Relaxed structures from a DFT study of interstitial H near the interface of Al2O3 on In0.5Ga0.5As(110)

They can include metastable forms and reference structures, such as a clean host or a free molecule. Learned potentials proposed many of the starting structures, and made any amorphous part.

A periodic cell (Al60As54Ga30H5In24O90, charge +1), relaxed in r2SCAN:
263
Lattice="11.849 0 0 0 12.4576 0 0.4713 -0.3127 30.4117" pbc="T T T"
As 1.603 3.863 0.174
As 1.649 8.304 0.202
As 7.372 8.26 0.189
As 1.59 12.34 0.339
As 7.837 4.14 0.409
Ga 9.077 1.884 0.628
Ga 3.454 6.751 0.579
Ga 8.915 6.451 0.652
Ga 8.953 10.032 0.714
H 2.651 4.82 0.781
As 7.733 12.269 0.798
Ga 2.772 1.885 0.938
Ga 2.779 10.324 0.895
H 8.546 12.285 2.077
In 0.193 4.065 2.438
In 6.162 4.148 2.471
As 10.459 6.18 2.548
In 0.289 8.204 2.486
In 6.172 8.264 2.529
As 10.465 1.984 2.636
As 4.476 2.112 2.641
As 10.447 10.214 2.644
In 0.166 12.323 2.555
As 4.532 6.205 2.67
As 4.452 10.261 2.651
In 5.886 12.406 2.729
As 1.721 4.119 4.595
As 7.669 4.096 4.621
Ga 9.066 6.163 4.644
As 1.752 8.236 4.65
As 7.687 8.233 4.648
Ga 3.084 2.049 4.725
Ga 9.007 2.007 4.674
Ga 3.117 6.179 4.707
Ga 3.094 10.317 4.728
Ga 9.031 10.309 4.688
As 1.746 12.399 4.655
As 7.63 12.386 4.697
In 0.14 -0.048 6.733
As 10.38 2.015 6.729
In 0.132 4.09 6.7
In 6.08 4.088 6.732
As 4.471 6.152 6.748
As 10.383 6.159 6.728
In 0.118 8.24 6.711
In 6.067 8.227 6.728
As 4.482 10.314 6.746
As 10.393 10.333 6.73
In 6.061 -0.053 6.804
As 4.461 2.024 6.771
As 1.728 -0.057 8.805
Ga 3.078 2.029 8.846
Ga 9.028 2.021 8.826
As 1.707 4.093 8.795
As 7.661 4.088 8.819
Ga 3.074 6.166 8.795
Ga 9.024 6.164 8.821
As 1.714 8.245 8.78
As 7.672 8.241 8.793
Ga 3.084 10.317 8.789
Ga 9.021 10.33 8.796
As 7.663 -0.051 8.857
As 4.463 6.157 10.823
As 4.486 10.315 10.803
As 10.367 10.327 10.85
In 11.976 -0.053 10.888
In 6.039 -0.039 10.929
As 4.441 2.022 10.914
As 10.369 2.021 10.904
In 6.056 4.084 10.908
In 11.981 4.082 10.907
As 10.384 6.162 10.895
In 6.058 8.226 10.866
In 11.975 8.251 10.878
As 1.763 -0.092 12.936
Ga 3.111 6.166 12.878
As 1.761 8.251 12.917
Ga 3.158 10.316 12.868
Ga 8.912 10.349 12.855
As 7.59 -0.017 13.024
Ga 3.112 2.001 13.025
Ga 8.978 2.027 12.98
As 1.766 4.086 12.961
As 7.607 4.106 13.021
Ga 8.997 6.165 12.966
As 7.618 8.224 12.96
In 11.848 -0.117 14.869
In 11.94 8.323 14.948
As 10.262 10.288 14.857
As 4.572 10.386 14.875
As 10.452 2.043 14.977
In 12.038 4.096 15.047
As 4.377 6.16 14.983
As 10.432 6.168 14.996
In 5.998 8.212 15.043
In 6 4.083 15.137
As 4.45 1.996 15.157
In 6.224 -0.01 15.316
Ga 2.608 6.465 16.686
Ga 3.018 10.321 16.739
As 1.604 -0.085 16.918
Ga 8.911 10.267 16.918
Ga 2.794 2.035 17.014
As 7.918 3.834 16.987
Ga 9.012 6.026 17.004
As 7.568 8.065 17.162
As 1.378 8.495 17.152
Ga 9.585 1.766 17.3
As 1.5 4.266 17.324
As 7.803 -0.019 17.439
H 3.984 10.453 17.987
H 7.163 3.98 18.294
O 3.582 6.639 18.322
O 10.323 9.982 18.276
O 10.807 2.814 18.439
O 9.97 5.542 18.844
O 3.396 1.442 18.891
O 10.457 0.481 19.021
O 4.972 4.059 19.125
Al 11.333 4.43 19.073
Al 10.973 11.34 19.191
Al 2.096 0.135 19.279
Al 3.78 5.277 19.39
Al 3.853 7.839 19.578
Al 7.03 8.435 19.603
O 5.154 9.017 19.57
Al 9.729 9.096 19.712
O 8.038 9.865 19.676
O 0.779 11.176 19.724
Al 11.159 1.817 19.948
O 8.753 7.655 19.863
Al 4.018 2.675 19.981
O 6.255 11.554 20.059
O 2.77 4.074 20.231
Al 8.991 6.022 20.237
O 3.188 11.278 20.249
O 1.097 1.357 20.261
Al 4.842 10.604 20.315
O 5.926 2.29 20.403
Al 6.237 4.007 20.378
O 0.705 5.7 20.411
O 2.288 8.363 20.351
O 7.339 5.381 20.525
O 4.508 6.487 20.522
Al 1.873 10.105 20.531
Al 6.305 0.666 20.743
O 10.935 3.601 20.726
O 11.269 8.533 20.666
O 10.058 10.742 20.754
Al 8.089 11.191 20.753
Al 0.778 7.392 20.891
O 8.036 0.518 21.095
O 6.688 7.938 21.38
Al 1.651 4.61 21.487
Al 5.932 6.311 21.595
O 10.657 1.186 21.677
O 3.543 2.133 21.668
Al 1.852 1.779 21.783
O 5.444 4.485 21.912
O 9.813 5.929 21.86
Al 11.16 9.949 21.966
O 5.246 0.406 22.077
O 1.169 9.964 22.147
O 4.965 10.176 22.094
Al 8.998 1.401 22.219
Al 10.196 4.196 22.225
O 7.745 10.478 22.388
O 1.134 3.192 22.518
Al 6.444 9.245 22.532
O 8.73 3.137 22.598
O 2.612 5.433 22.716
O 0.556 7.08 22.709
Al 11.461 0.415 23.043
O 1.409 0.495 22.953
Al 4.817 1.968 22.984
Al 10.612 7.153 22.985
O 5.19 6.585 23.166
O 10.404 8.881 23.178
Al 4.751 11.597 23.226
Al 4.315 5.02 23.325
O 11.021 11.24 23.297
O 8.916 0.433 23.705
O 11.119 4.384 23.705
Al 1.948 9.657 23.703
O 2.878 8.177 23.821
O 6.438 1.962 23.894
Al 1.949 6.616 23.906
Al 7.939 11.376 23.939
O 4.262 3.41 24.039
Al 7.583 3.3 24.101
O 3.194 10.887 24.123
O 4.082 0.733 24.156
O 6.125 8.733 24.171
O 6.239 11.674 24.199
Al 0.451 2.991 24.28
O 11.17 1.553 24.355
Al 4.517 7.647 24.389
Al 2.34 0.565 24.475
O 10.108 6.71 24.61
Al 10.703 10.036 24.595
O 6.905 4.747 24.66
O 3.592 6.025 24.908
O 0.685 9.678 24.91
O 2.044 2.234 24.971
O 8.852 10.274 24.958
Al 9.497 1.273 25.213
Al 11.214 5.337 25.242
Al 5.993 0.669 25.266
O 8.814 2.915 25.339
O 0.896 6.388 25.389
Al 3.686 2.783 25.57
O 12.06 3.836 25.841
Al 6.54 8.514 25.888
O 2.058 -0.201 26.032
O 7.702 0.468 25.964
Al 3.315 11.009 25.951
O 7.508 7.013 26.068
Al 9.258 7.031 26.142
O 4.807 8.175 26.115
O 4.998 1.795 26.345
Al 6.834 5.313 26.288
O 4.907 11.457 26.326
O 10.764 10.313 26.38
Al 3.778 5.611 26.632
O 2.988 3.987 26.73
O 10.193 5.653 26.754
O 2.51 9.704 26.821
Al 0.648 9.938 26.762
Al 8.966 10.1 26.781
O 10.085 1.408 26.863
O 7.122 9.818 26.925
Al 8.975 3.044 27.138
O 5.364 5.441 27.103
Al 1.175 6.802 27.134
Al 1.311 3.663 27.203
O 9.435 8.367 27.278
O 2.892 6.954 27.441
O 7.728 4.307 27.476
Al 3.729 8.561 27.506
O 12.149 8.264 27.589
Al 7.898 0.333 27.725
Al 5.739 10.725 27.702
Al 1.756 0.33 27.779
O 0.939 1.987 27.822
O 0.744 5.247 27.953
O 0.501 11.47 27.952
O 9.064 11.466 27.98
Al 4.943 1.215 28.093
Al 11.074 1.85 28.223
O 6.263 -0.126 28.31
O 3.365 0.577 28.289
O 8.04 1.984 28.267
O 10.395 3.499 28.308
Al 10.849 5.201 28.334
O 4.732 9.557 28.493
Al 10.65 8.247 28.603
Al 6.951 3.316 28.84
Al 10.721 11.477 28.765
O 5.425 2.581 29.026
O 10.518 6.599 29.347
O 10.704 0.707 29.496
O 10.592 9.806 29.48
H 4.776 6.025 29.755

A periodic cell (Al60As54Ga30H5In24O90, charge +1), relaxed in r2SCAN:
263
Lattice="11.849 0 0 0 12.4576 0 0.4713 -0.3127 30.4117" pbc="T T T"
As 1.579 4.081 0.111
Ga 2.819 6.218 0.128
As 1.526 8.305 0.16
As 7.374 8.264 0.156
As 1.644 12.448 0.28
As 7.844 4.135 0.412
Ga 9.108 1.888 0.63
Ga 8.909 6.455 0.645
Ga 8.962 10.033 0.711
Ga 2.789 10.322 0.725
Ga 2.828 2.094 0.785
As 7.755 12.278 0.801
H 3.597 6.062 1.882
H 8.556 12.293 2.087
In 0.223 4.134 2.387
In 6.233 4.046 2.512
In 0.268 8.207 2.479
In 6.148 8.319 2.461
In 0.21 12.35 2.491
As 10.514 2.017 2.624
As 4.462 2.114 2.602
As 10.435 6.195 2.554
As 10.466 10.245 2.635
As 4.399 10.265 2.573
In 5.866 12.396 2.686
As 4.706 6.157 2.946
As 1.715 4.112 4.589
Ga 9.06 6.18 4.649
As 1.763 8.214 4.635
As 7.666 8.244 4.605
As 1.752 12.392 4.623
Ga 3.087 2.046 4.702
Ga 9.046 1.995 4.667
As 7.711 4.083 4.659
Ga 3.093 10.306 4.694
Ga 9.027 10.32 4.668
As 7.619 12.395 4.667
Ga 3.109 6.147 4.845
In 0.156 -0.061 6.713
As 10.393 1.996 6.734
In 0.125 4.085 6.694
In 6.088 4.072 6.748
As 10.386 6.165 6.727
In 0.126 8.242 6.699
In 6.081 8.242 6.717
As 4.483 10.316 6.718
As 10.391 10.331 6.714
In 6.067 -0.052 6.787
As 4.459 2.02 6.757
As 4.499 6.153 6.834
As 1.735 -0.062 8.793
As 7.663 -0.055 8.847
Ga 3.078 2.028 8.837
Ga 9.034 2.011 8.828
As 1.705 4.092 8.791
As 7.672 4.082 8.828
Ga 3.071 6.166 8.844
Ga 9.03 6.164 8.821
As 1.716 8.246 8.777
As 7.679 8.242 8.787
Ga 3.093 10.315 8.774
Ga 9.028 10.329 8.789
As 4.489 10.314 10.793
As 10.369 10.328 10.847
In 11.983 -0.056 10.881
In 6.041 -0.04 10.922
As 4.441 2.021 10.908
As 10.374 2.016 10.906
In 6.061 4.079 10.913
In 11.982 4.079 10.906
As 4.469 6.156 10.854
As 10.389 6.162 10.895
In 6.063 8.227 10.862
In 11.977 8.253 10.877
As 1.767 -0.092 12.932
Ga 3.113 6.166 12.899
As 1.762 8.251 12.917
Ga 3.161 10.315 12.863
Ga 8.914 10.351 12.853
As 7.59 -0.017 13.02
Ga 3.115 2.001 13.023
Ga 8.982 2.025 12.982
As 1.767 4.086 12.961
As 7.612 4.105 13.025
Ga 9 6.166 12.966
As 7.622 8.226 12.958
In 11.853 -0.116 14.867
In 11.942 8.327 14.949
As 10.264 10.291 14.856
As 4.574 10.388 14.87
As 10.454 2.042 14.98
In 12.039 4.095 15.047
As 4.381 6.162 14.998
As 10.435 6.17 14.998
In 6.001 8.214 15.043
In 6.004 4.083 15.141
As 4.452 1.997 15.155
In 6.226 -0.009 15.313
Ga 2.608 6.466 16.693
Ga 3.024 10.323 16.738
As 1.608 -0.084 16.917
Ga 8.911 10.27 16.918
Ga 2.796 2.037 17.014
As 7.923 3.834 16.987
Ga 9.014 6.028 17.006
As 7.569 8.067 17.163
As 1.382 8.5 17.152
Ga 9.589 1.765 17.306
As 1.5 4.267 17.323
As 7.803 -0.017 17.439
H 3.994 10.453 17.982
H 7.167 3.984 18.293
O 3.58 6.64 18.329
O 10.322 9.985 18.276
O 10.811 2.816 18.443
O 9.971 5.543 18.847
O 3.397 1.445 18.892
O 10.459 0.485 19.022
O 4.975 4.061 19.13
Al 11.336 4.433 19.077
Al 10.973 11.342 19.191
Al 2.098 0.138 19.279
Al 3.783 5.279 19.397
Al 3.854 7.841 19.583
Al 7.03 8.437 19.606
O 5.155 9.019 19.575
Al 9.729 9.098 19.712
O 8.038 9.867 19.678
O 0.78 11.179 19.721
O 8.753 7.656 19.866
Al 11.162 1.819 19.952
Al 4.019 2.677 19.983
O 6.256 11.558 20.063
O 2.771 4.076 20.231
Al 8.992 6.023 20.241
O 3.188 11.278 20.247
O 1.099 1.358 20.264
Al 4.843 10.607 20.32
O 5.927 2.292 20.409
Al 6.239 4.008 20.384
O 0.705 5.7 20.409
O 2.288 8.364 20.352
O 7.34 5.382 20.531
O 4.511 6.49 20.527
Al 1.872 10.107 20.528
O 10.939 3.602 20.729
O 11.271 8.537 20.661
Al 6.306 0.668 20.751
O 10.058 10.745 20.753
Al 8.09 11.193 20.756
Al 0.777 7.393 20.887
O 8.037 0.52 21.1
O 6.689 7.94 21.384
Al 1.652 4.609 21.488
Al 5.935 6.313 21.601
O 10.66 1.187 21.681
O 3.543 2.136 21.671
Al 1.853 1.778 21.789
O 5.444 4.487 21.916
O 9.816 5.929 21.863
Al 11.16 9.95 21.965
O 5.244 0.409 22.082
O 1.168 9.968 22.145
O 4.965 10.18 22.099
Al 9.001 1.401 22.224
Al 10.202 4.196 22.229
O 7.745 10.48 22.39
O 1.135 3.193 22.522
Al 6.444 9.248 22.537
O 8.735 3.138 22.601
O 2.614 5.436 22.714
O 0.557 7.082 22.704
Al 11.462 0.415 23.049
O 1.41 0.494 22.957
Al 4.816 1.972 22.987
Al 10.613 7.152 22.988
O 5.193 6.587 23.171
O 10.402 8.88 23.174
Al 4.752 11.6 23.234
Al 4.315 5.022 23.328
O 11.017 11.239 23.296
O 8.919 0.433 23.709
O 11.121 4.382 23.711
Al 1.948 9.662 23.701
O 2.88 8.182 23.82
O 6.444 1.969 23.889
Al 1.95 6.62 23.9
Al 7.941 11.376 23.943
O 4.264 3.413 24.045
Al 7.59 3.305 24.103
O 3.191 10.896 24.124
O 4.085 0.739 24.165
O 6.122 8.737 24.176
O 6.242 11.681 24.203
Al 0.457 2.989 24.289
O 11.172 1.551 24.363
Al 4.518 7.65 24.393
Al 2.34 0.558 24.482
O 10.112 6.711 24.614
Al 10.698 10.033 24.592
O 6.912 4.75 24.663
O 3.589 6.03 24.907
O 0.682 9.678 24.904
O 2.049 2.23 24.97
O 8.843 10.263 24.959
Al 9.5 1.274 25.219
Al 11.217 5.333 25.247
Al 6.011 0.685 25.256
O 8.815 2.916 25.344
O 0.897 6.391 25.379
Al 3.688 2.776 25.573
O 12.071 3.837 25.849
Al 6.543 8.513 25.891
O 2.049 -0.208 26.037
O 7.71 0.47 25.963
Al 3.31 11.009 25.957
O 7.51 7.013 26.071
Al 9.261 7.031 26.146
O 4.809 8.176 26.124
O 5.023 1.804 26.343
Al 6.837 5.312 26.292
O 4.905 11.438 26.33
O 10.759 10.315 26.372
Al 3.778 5.606 26.627
O 2.991 3.983 26.734
O 10.188 5.647 26.754
O 2.507 9.696 26.819
Al 0.643 9.942 26.755
Al 8.967 10.093 26.784
O 10.078 1.406 26.874
O 7.12 9.811 26.937
Al 8.97 3.042 27.146
O 5.363 5.441 27.1
Al 1.175 6.811 27.118
Al 1.314 3.661 27.225
O 9.44 8.364 27.285
O 2.893 6.948 27.449
O 7.719 4.302 27.487
Al 3.728 8.562 27.509
O 12.143 8.267 27.57
Al 7.906 0.33 27.724
Al 5.737 10.72 27.708
Al 1.754 0.321 27.8
O 0.937 1.974 27.805
O 0.74 5.265 27.938
O 0.496 11.456 27.951
O 9.065 11.46 27.981
Al 4.96 1.208 28.082
Al 11.081 1.853 28.227
O 6.27 -0.132 28.308
O 3.38 0.585 28.251
O 8.028 1.981 28.271
O 10.392 3.499 28.308
Al 10.851 5.2 28.335
O 4.712 9.567 28.515
Al 10.663 8.245 28.608
Al 10.721 11.475 28.766
Al 6.943 3.309 28.853
O 5.418 2.562 29.053
O 10.512 6.594 29.347
O 10.705 0.705 29.495
O 10.591 9.806 29.479
H 4.665 5.919 29.806

A periodic cell (Al60As54Ga30H5In24O90, charge +1), relaxed in r2SCAN:
263
Lattice="11.849 0 0 0 12.4576 0 0.4713 -0.3127 30.4117" pbc="T T T"
As 1.757 4.122 0.069
As 1.64 8.24 0.162
As 7.332 8.293 0.154
As 1.641 12.416 0.29
As 7.809 4.142 0.417
Ga 3.126 6.247 0.493
Ga 9.039 1.866 0.606
Ga 8.856 6.479 0.614
Ga 8.946 10.028 0.708
Ga 2.775 10.293 0.787
As 7.704 12.259 0.777
Ga 2.771 2.049 0.864
In 11.733 4.134 1.842
H 8.514 12.273 2.059
In 0.317 8.234 2.422
In 6.132 4.168 2.491
As 10.402 6.263 2.524
In 6.083 8.223 2.466
In 0.211 12.342 2.487
As 10.468 1.987 2.6
As 4.471 2.118 2.618
As 4.457 6.172 2.586
As 10.464 10.24 2.626
As 4.418 10.256 2.6
In 5.857 12.393 2.703
H 1.228 4.109 3.492
As 7.666 4.101 4.618
Ga 9.031 6.171 4.646
As 1.753 8.219 4.624
As 7.659 8.242 4.579
As 1.746 12.384 4.634
Ga 3.173 1.958 4.734
Ga 9.003 2.027 4.66
Ga 3.234 6.24 4.702
Ga 3.095 10.3 4.691
Ga 9.03 10.309 4.655
As 7.631 12.394 4.662
As 1.917 4.109 4.86
In 0.15 -0.063 6.717
As 10.371 1.989 6.72
In 6.098 4.089 6.741
As 10.373 6.186 6.718
In 0.138 8.247 6.694
In 6.111 8.252 6.712
As 4.491 10.314 6.717
As 10.391 10.326 6.709
As 4.507 2.002 6.794
In 11.912 4.089 6.763
As 4.521 6.176 6.773
In 6.101 12.383 6.798
As 1.736 -0.062 8.793
Ga 3.088 2.019 8.845
Ga 9.034 2.013 8.832
As 1.722 4.094 8.795
As 7.678 4.086 8.825
Ga 3.088 6.176 8.796
Ga 9.032 6.169 8.827
As 1.725 8.249 8.771
As 7.69 8.249 8.793
Ga 3.104 10.317 8.77
Ga 9.05 10.326 8.797
As 7.683 -0.064 8.861
As 4.474 6.157 10.825
As 4.494 10.315 10.793
In 11.993 -0.054 10.886
In 6.048 -0.041 10.927
As 4.45 2.022 10.914
As 10.386 2.019 10.903
In 6.067 4.083 10.912
In 11.997 4.082 10.914
As 10.4 6.161 10.895
In 6.068 8.228 10.862
In 11.993 8.249 10.878
As 10.389 10.325 10.852
As 1.776 -0.092 12.935
Ga 3.125 6.165 12.883
As 1.774 8.249 12.917
Ga 3.169 10.315 12.863
Ga 8.925 10.348 12.853
As 7.602 -0.017 13.02
Ga 3.125 2 13.03
Ga 8.992 2.027 12.982
As 1.779 4.086 12.966
As 7.62 4.105 13.023
Ga 9.01 6.165 12.968
As 7.63 8.224 12.955
In 11.859 -0.117 14.869
In 11.951 8.325 14.949
As 10.272 10.288 14.857
As 4.586 10.388 14.867
As 10.46 2.041 14.983
As 4.391 6.161 14.986
As 10.441 6.17 15.001
In 6.01 8.212 15.042
In 6.014 4.084 15.144
In 12.044 4.096 15.05
As 4.462 1.998 15.16
In 6.234 -0.008 15.311
Ga 2.618 6.466 16.687
Ga 3.038 10.33 16.736
As 1.616 -0.082 16.917
Ga 8.915 10.265 16.916
Ga 2.801 2.04 17.017
As 7.929 3.83 16.992
Ga 9.018 6.024 17.01
As 1.397 8.504 17.149
As 7.574 8.064 17.164
Ga 9.603 1.757 17.316
As 1.506 4.27 17.323
As 7.809 -0.022 17.435
H 4.01 10.469 17.978
H 7.168 3.986 18.294
O 3.586 6.64 18.326
O 10.323 9.986 18.276
O 10.819 2.823 18.447
O 3.397 1.446 18.894
O 9.972 5.545 18.85
O 10.465 0.49 19.013
O 4.972 4.062 19.132
Al 11.341 4.44 19.087
Al 10.97 11.344 19.192
Al 2.098 0.139 19.282
Al 3.78 5.279 19.398
Al 3.852 7.841 19.582
Al 7.028 8.436 19.607
O 5.153 9.019 19.571
Al 9.728 9.098 19.712
O 8.036 9.866 19.675
O 0.777 11.181 19.723
O 8.751 7.656 19.868
Al 11.165 1.823 19.955
Al 4.017 2.678 19.987
O 6.254 11.558 20.06
O 2.767 4.077 20.232
Al 8.99 6.023 20.244
O 3.185 11.277 20.245
O 1.1 1.359 20.265
O 2.285 8.364 20.349
Al 4.841 10.607 20.316
O 5.926 2.292 20.408
Al 6.236 4.009 20.387
O 0.7 5.699 20.407
O 7.337 5.383 20.531
O 4.506 6.491 20.528
Al 1.869 10.106 20.529
O 10.939 3.603 20.735
O 11.269 8.537 20.661
Al 6.303 0.668 20.75
O 10.056 10.747 20.752
Al 8.084 11.192 20.754
Al 0.774 7.392 20.89
O 8.035 0.519 21.096
O 6.685 7.94 21.384
Al 1.648 4.609 21.491
Al 5.929 6.313 21.603
O 10.658 1.184 21.678
O 3.541 2.138 21.672
Al 1.851 1.78 21.792
O 5.439 4.488 21.916
O 9.814 5.928 21.864
Al 11.158 9.952 21.965
O 5.238 0.407 22.078
O 1.166 9.966 22.146
O 4.96 10.179 22.094
Al 8.999 1.4 22.221
Al 10.198 4.196 22.234
O 7.741 10.478 22.387
O 1.131 3.193 22.525
Al 6.438 9.247 22.537
O 8.732 3.136 22.599
O 2.609 5.436 22.716
O 0.554 7.079 22.705
Al 11.459 0.416 23.049
O 1.407 0.493 22.956
Al 4.813 1.971 22.989
Al 10.611 7.154 22.988
O 5.186 6.587 23.173
O 10.4 8.881 23.173
Al 4.746 11.598 23.229
Al 4.31 5.022 23.332
O 11.016 11.24 23.295
O 8.916 0.432 23.706
O 11.118 4.38 23.716
Al 1.943 9.66 23.704
O 2.874 8.18 23.822
O 6.438 1.964 23.89
Al 1.946 6.618 23.908
Al 7.936 11.377 23.939
O 4.26 3.412 24.045
Al 7.584 3.3 24.1
O 3.188 10.892 24.125
O 4.082 0.733 24.161
O 6.115 8.737 24.174
O 6.237 11.677 24.197
Al 0.454 2.989 24.297
O 11.167 1.552 24.362
Al 4.51 7.649 24.396
Al 2.338 0.559 24.48
O 10.109 6.712 24.612
Al 10.696 10.035 24.593
O 6.912 4.752 24.652
O 3.583 6.028 24.91
O 0.677 9.677 24.907
O 2.046 2.23 24.968
O 8.843 10.268 24.954
Al 9.493 1.274 25.217
Al 5.991 0.672 25.262
O 8.808 2.915 25.342
Al 11.214 5.334 25.251
O 0.889 6.393 25.386
Al 3.68 2.785 25.577
O 12.069 3.838 25.857
Al 6.534 8.515 25.89
O 2.043 -0.207 26.034
O 7.7 0.468 25.96
Al 3.308 11.011 25.959
O 7.502 7.015 26.065
Al 9.252 7.033 26.139
O 4.802 8.18 26.123
O 5.006 1.803 26.343
Al 6.832 5.313 26.281
O 4.904 11.456 26.322
O 10.755 10.321 26.374
Al 3.769 5.61 26.637
O 2.98 3.988 26.736
O 10.173 5.645 26.749
O 2.502 9.703 26.823
Al 0.64 9.944 26.759
Al 8.959 10.099 26.778
O 10.071 1.408 26.872
O 7.114 9.818 26.928
Al 8.963 3.045 27.143
O 5.359 5.435 27.086
Al 1.169 6.814 27.131
Al 1.309 3.669 27.243
O 9.431 8.368 27.274
O 2.885 6.957 27.438
O 7.715 4.306 27.478
Al 3.722 8.562 27.516
O 12.136 8.272 27.578
Al 7.895 0.336 27.721
Al 5.733 10.728 27.7
Al 1.746 0.326 27.79
O 0.927 1.977 27.814
O 0.723 5.269 27.949
O 0.489 11.464 27.954
O 9.055 11.465 27.977
Al 4.944 1.212 28.085
Al 11.069 1.852 28.227
O 6.261 -0.125 28.306
O 3.368 0.575 28.256
O 8.022 1.987 28.27
O 10.384 3.501 28.313
Al 10.833 5.205 28.329
O 4.714 9.575 28.502
Al 10.647 8.25 28.601
Al 6.93 3.32 28.841
Al 10.709 11.476 28.76
O 5.409 2.57 29.042
O 10.489 6.601 29.34
O 10.682 0.705 29.495
O 10.577 9.808 29.478
H 4.68 5.883 29.772
